Calculated properties

Formula & Space group & System & Functional & Remark & Result & expt. \\
\hline
LaIrSn$_3$ & I4mm & - & HSE06 & - & elastic modulus C$_{33}$ 143.5 GPa; elastic modulus C$_{44}$ 19.00 GPa; polycrystalline Poisson's ratio ν (Hill average) 0.343; isotropic aggregate V$_P$ 3.779 km/s; aggregate shear-wave velocity V$_S$ 1.849 km/s; Debye characteristic temperature from elastic data 211.4 K & - \\
InBiSb$_2$O$_6$ & Pc & - & PBEsol & doubtful & harmonic mean of the directional hole effective masses 1.276 mₑ & - \\
Ga$_2$O$_3$ & R3m & biaxially strained by -1.5% in the (0001) plane, cell otherwise fixed & GLLB-SC & - & calculated energy gap 4.37 eV & unstrained Ga2O3 (monoclinic, C2/m): band gap = 4.9 eV \\
PtNi$_2$Pb & I$\bar{4}$m2 & - & PBEsol & - & Debye characteristic temperature from elastic data 225.8 K & - \\
ZnAlAsS & R3m & -3.6% isotropic strain within the (0001) plane & WC & - & calculated energy gap 1.26 eV & - \\
SnTaGe2 & Pmc21 & - & AM05 & - & mean atomic volume 21.7 Å³ per atom & - \\
ZrVNbN$_3$ & P3m1 & using the ZrTiNbN$_3$ cell parameters & HSE06 & - & average DOS within approximately ±0.2 eV of the Fermi level 0.438 states/eV per atom & - \\
HgSnAs2 & I-42d & - & r2SCAN & - & enthalpy of formation -0.05 eV atom⁻¹ & - \\